First-principles data

Within RPBE, a single Pt adatom on Cu(110) under 3% of biaxial tension (remark: not checked against measurements; the adatom is metastable, as it's lower once it enters or rearranges the surface) is found to have an E_a for hopping along the fast-diffusion direction of 0.426 eV, an E_a for hopping along the second-fastest diffusion direction of 1.554 eV and an adatom–surface atom exchange barrier, E_ex of 0.343 eV.